According to r2SCAN+U, Sr7PbCu16O24 [Pmmm] has a shear modulus of 51 GPa and an elastic modulus (E) of 132 GPa. According to DFT (r2SCAN), Sc2SbSe [P63/mmc] has a magnetization M of 0.00 μB per atom.